Crystal & Symmetry & System & Functional & Remark & net magnetization [μB/atom] \\
\hline
MoCo2Al & P4/mmm, No. 123 & - & DFT-PBEsol & doubtful & 0.09 \\
H2FeO2 & - & sheet, -0.5% biaxial strain in its plane & DFT-r2SCAN & - & 0.80 \\